First-principles data

| Compound | Case | Functional | Remark | Result |
|---|---|---|---|---|
| CCHCH₂CCCHC/Ir(111) | - | RPBE//rev-vdW-DF2 | the same calculation in rev-vdW-DF2 missed its lab check | E_f (vs. CH₄(g), H₂(g)) 9.40 eV |
| fluorine interstitial defect in amorphous In-Ga-Zn oxide of metal composition In:Ga:Zn = 3:2:1 | fluoride site at q = -1, F–In bond lengths 2.18 and 2.38 Å, Fermi level at the CBM, referenced to ½F₂ | HISS | a learned potential made the glass; not checked against measurements; one site in one model | defect formation energy, q = -1 -3.42 eV |
| self-trapped holes (a peroxide at charge +2) in amorphous Ga-Zn oxide (Ga:Zn = 1:1) | on atoms within a few Å of an O site at the top of the valence band, originally bonded to Zn at 1.84 Å, Zn at 1.85 Å, Zn at 1.94 Å, Fermi level at the conduction band minimum, against the perfect film | HSE06 | a learned potential made the glass; not checked against measurements, and a related check on crystals missed; one site in one model | defect formation energy, q = +2 4.88 eV |
| a-InGaZnO (In:Ga:Zn = 2:1:3) with one O atom replaced by F | at an O site originally bonded to In at 2.05 Å, Zn at 2.16 Å, In at 2.28 Å, In at 2.29 Å, Fermi level at the conduction band minimum, against ½F2 and ½O2 | HISS | a learned potential made the glass; not checked against measurements; one site in one model; the ion has left its site, so it's more like an interstitial near a neutral vacancy | defect formation energy, q = -1 1.10 eV |
| Ru(CH₂CHCHCH₂)/Ru(0001) | - | r2SCAN+rVV10//rev-vdW-DF2 | the same calculation in rev-vdW-DF2 missed its lab check | E_form (ref. Ru(s), CH₄(g), H₂(g)) 3.99 eV |
| Al(CH₃CH(CH₂)CH₃)3Cl surface species on the (Al,Co)-terminated CoAl(110) facet | - | rev-vdW-DF2 | this method missed its lab check | formation energy relative to Al(s), CH₄(g), HCl(g) and H₂(g) 4.98 eV |
| fluorine incorporated in place of oxygen in an amorphous In-Ga-O network (In-to-Ga ratio of 3 to 1) | on a threefold O site with Ga (1.84, 1.88 Å) and In (2.18 Å) neighbors in the defect-free host, Fermi energy at the conduction band edge, with respect to ½F₂ and ½O₂ | HISS | a learned potential made the glass; not checked against measurements; one site in one model | defect formation energy, q = +1 -0.08 eV |
| CH₃CH₂C(O)CHCHCCHCH/Mo(110) | - | RPBE//rev-vdW-DF2 | the same calculation in rev-vdW-DF2 missed its lab check | E_f [CH₄(g)/H₂O(g)/H₂(g) reference] 7.86 eV |
| SiC adsorbed on the Si-terminated C54 TiSi₂(111) surface | - | r2SCAN+rVV10//rev-vdW-DF2 | the same calculation in rev-vdW-DF2 missed its lab check | E_f [CH₄(g)/SiH₄(g)/H₂(g) reference] 1.30 eV |
| chlorine incorporated in place of oxygen in an amorphous In-Ga-O network (In-to-Ga ratio of 1 to 1) | mean across sites, E_F at CBM, reservoirs ½Cl₂ and ½O₂ | HSE06 (relaxed in HSE06) | a learned potential made the glass; not checked against measurements; some of its traps are shallow in r2SCAN, and may ionise in a larger cell | defect formation energy, q = -1 3.61 eV |
| a-InGaZnO (In:Ga:Zn = 5:1:3) with one O atom replaced by Cl | at an O site originally bonded to In at 2.07 Å, Zn at 2.15 Å, In at 2.23 Å, In at 2.34 Å, Fermi level at the conduction band minimum, against ½Cl2 and ½O2 | HISS | a learned potential made the glass; not checked against measurements; one site in one model; may include the glass's own relaxation | defect formation energy, q = +1 0.64 eV |
| a-InGaZnO (In:Ga:Zn = 1:3:6) with one O atom replaced by Cl | on the site of the oxygen atom that had bonds of 1.83, 2.04 and 2.13 Å to Ga, Zn and In, E_F at the bottom of the conduction band, with respect to ½Cl₂ and ½O₂ | DD-PBE0 | a learned potential made the glass; not checked against measurements; one site in one model | defect formation energy, q = +1 1.76 eV; defect formation energy, q = -1 1.98 eV |